Calculated properties

We ran r²SCAN on a Zn atom (bonded to 5 O at 1.97 to 2.43 Å) in amorphous InGaZnO₄ generated with a cooling rate of 270 K/ps (sample 7, generated by quenching, no defect introduced) (remark: such values missed their lab check; a learned potential made the glass) and found that its ⁶⁷Zn quadrupole coupling C_Q (eQV_zz/h) is 19.0 MHz and its EFG tensor asymmetry is 0.77.